Compound, Space group, Theory, Remark, Enthalpy of mixing ΔH_mix from the P-6m2 end members ScHf4AlN2 and ScZr4AlN2 [meV/atom]
trigonal ScHfZr3AlN2, P3m1, PBE+rVV10L, doubtful: it includes the strain energy of another functional's geometry, 1.759